{"formula": "Hf3ZrO8", "sg": "P1", "xc": "SevenNet-0 (machine-learned potential)", "lowest optical-branch frequency at the BZ center (negative for an imaginary mode) [cm-1]": 112.0}
{"formula": "ordered Ga0.5Al0.5P", "sg": "#26", "xc": "LDA", "lowest optical-branch frequency at the BZ center (negative for an imaginary mode) [cm-1]": 74.08}
{"formula": "AlGa3In2Sb6", "sg": "#156", "xc": "PET-OMAD-S+D3(BJ) (machine-learned potential)", "lowest optical-branch frequency at the BZ center (negative for an imaginary mode) [cm-1]": 24.23}
{"formula": "Al2Y2BN5", "sg": "#160", "xc": "PET-MAD-S 1.6 (machine-learned potential)", "lowest optical-branch frequency at the BZ center (negative for an imaginary mode) [cm-1]": -325.1}
{"formula": "ordered Sn0.5Ge0.25Si0.25", "sg": "#115", "case": "under an applied pressure of 1.5 GPa", "xc": "PBE+D3", "lowest optical-branch frequency at the BZ center (negative for an imaginary mode) [cm-1]": 53.02}
{"formula": "SnCdSSe", "case": "sheet, -0.8% biaxial strain in its plane", "xc": "PBEsol", "lowest optical-branch frequency at the BZ center (negative for an imaginary mode) [cm-1]": 59.19}
{"formula": "ZrSe2", "sg": "P-3m1", "case": "-2% uniaxial strain along [1-100]", "xc": "GFN1-xTB (tight binding)", "remark": "doubtful: it relaxed to a cell whose proportions differ from the given one's by over 8%", "lowest optical-branch frequency at the BZ center (negative for an imaginary mode) [cm-1]": 127.6}
{"formula": "HgCdSeTe", "sg": "#160", "case": "under biaxial strain of +2% in the (0001) plane", "xc": "PET-MAD-S 1.6 (machine-learned potential)", "lowest optical-branch frequency at the BZ center (negative for an imaginary mode) [cm-1]": 25.53}
{"formula": "BiBaO2Cl", "sg": "#63", "case": "under biaxial strain of +2% in the (001) plane, other dimensions fixed", "xc": "PET-OMat-S (machine-learned potential)", "lowest optical-branch frequency at the BZ center (negative for an imaginary mode) [cm-1]": 31.76}
{"formula": "ordered In0.5Ga0.5N", "sg": "#156", "case": "-0.75% [1-100] uniaxial strain", "xc": "PET-MAD-S 1.6 (machine-learned potential)", "lowest optical-branch frequency at the BZ center (negative for an imaginary mode) [cm-1]": 110.9}
{"formula": "B2 TiRu", "sg": "Pm-3m", "case": "+1% uniaxial strain along [001]", "xc": "SevenNet-l3i5 (machine-learned potential)", "lowest optical-branch frequency at the BZ center (negative for an imaginary mode) [cm-1]": 148.6}
{"formula": "cubic BaZrO3", "sg": "Pm-3m", "case": "-1.2% biaxial strain in the (110) plane", "xc": "PBE", "lowest optical-branch frequency at the BZ center (negative for an imaginary mode) [cm-1]": 89.14}
{"formula": "hcp Re", "sg": "P63/mmc", "xc": "r2SCAN", "lowest optical-branch frequency at the BZ center (negative for an imaginary mode) [cm-1]": 21.25}
{"formula": "3R-moly disulfide", "sg": "#160", "case": "+1.2% [11-20] uniaxial strain", "xc": "PET-OMat-S+D3(BJ) (machine-learned potential)", "lowest optical-branch frequency at the BZ center (negative for an imaginary mode) [cm-1]": 281.9}
{"formula": "BiSnCa6N2", "sg": "#225", "xc": "LDA", "lowest optical-branch frequency at the BZ center (negative for an imaginary mode) [cm-1]": 82.58}
{"formula": "ordered Sn0.25Si0.75", "sg": "#115", "case": "under biaxial strain of +1% in the (110) plane", "xc": "PBEsol", "lowest optical-branch frequency at the BZ center (negative for an imaginary mode) [cm-1]": 91.46}
{"formula": "tungsten(IV) sulfide", "case": "free-standing 2D crystal, in-plane uniaxial ε = +3.2%, ⊥ shortest lattice translation, other dimensions kept constant", "xc": "PET-OMat-S (machine-learned potential)", "lowest optical-branch frequency at the BZ center (negative for an imaginary mode) [cm-1]": 278.7}
{"formula": "MoZrSe4", "sg": "P-6m2", "case": "+2% biaxial strain in the (0001) plane, other dimensions held", "xc": "rev-vdW-DF2", "lowest optical-branch frequency at the BZ center (negative for an imaginary mode) [cm-1]": 19.09}
{"formula": "Al2CaSi2", "sg": "#99", "xc": "PET-OMat-S (machine-learned potential)", "lowest optical-branch frequency at the BZ center (negative for an imaginary mode) [cm-1]": 94.29}
{"formula": "hcp zirconium", "case": "under uniaxial strain of +1% in the [0001] direction, other dimensions fixed", "xc": "EAM (force field)", "lowest optical-branch frequency at the BZ center (negative for an imaginary mode) [cm-1]": 87.81}
{"formula": "TaSiC2", "sg": "#156", "xc": "SevenNet-l3i5 (machine-learned potential)", "lowest optical-branch frequency at the BZ center (negative for an imaginary mode) [cm-1]": 58.71}
{"formula": "Ta2S5", "sg": "Pmmn", "xc": "MACE-MPA-0 (machine-learned potential)", "remark": "doubtful: it relaxed to a cell whose proportions differ from the given one's by over 8%", "lowest optical-branch frequency at the BZ center (negative for an imaginary mode) [cm-1]": 12.14}
{"formula": "MgNaAs", "sg": "#129", "xc": "SevenNet-0+D3(BJ) (machine-learned potential)", "lowest optical-branch frequency at the BZ center (negative for an imaginary mode) [cm-1]": 95.90}
{"formula": "tetragonal LaC2", "sg": "I4/mmm", "case": "+0.8% uniaxial strain along [001]", "xc": "WC", "lowest optical-branch frequency at the BZ center (negative for an imaginary mode) [cm-1]": 299.1}
{"formula": "CdI2-type stannic selenide", "xc": "LDA", "lowest optical-branch frequency at the BZ center (negative for an imaginary mode) [cm-1]": 127.6}
{"formula": "NbO", "sg": "Pm-3m", "case": "+1% biaxial strain in the (001) plane", "xc": "PBEsol", "lowest optical-branch frequency at the BZ center (negative for an imaginary mode) [cm-1]": 151.7}
{"formula": "MoZrN2", "sg": "#164", "xc": "LDA", "lowest optical-branch frequency at the BZ center (negative for an imaginary mode) [cm-1]": 184.8}
{"formula": "PtHfS4", "sg": "#10", "case": "under biaxial strain of +2% in the (100) plane, other dimensions fixed", "xc": "PET-OMAD-S+D3(BJ) (machine-learned potential)", "lowest optical-branch frequency at the BZ center (negative for an imaginary mode) [cm-1]": -70.80}
{"formula": "TaSbS5", "sg": "#107", "xc": "SevenNet-0 (machine-learned potential)", "lowest optical-branch frequency at the BZ center (negative for an imaginary mode) [cm-1]": -143.1}
{"formula": "CrAuO2", "sg": "#166", "xc": "r2SCAN", "remark": "not the ground state", "lowest optical-branch frequency at the BZ center (negative for an imaginary mode) [cm-1]": 114.9}
{"formula": "Ca2SnTiO6", "sg": "Pmm2", "xc": "SevenNet-l3i5 (machine-learned potential)", "lowest optical-branch frequency at the BZ center (negative for an imaginary mode) [cm-1]": 43.55}
{"formula": "NaCd2", "sg": "Fd-3m", "xc": "PBE", "lowest optical-branch frequency at the BZ center (negative for an imaginary mode) [cm-1]": 36.93}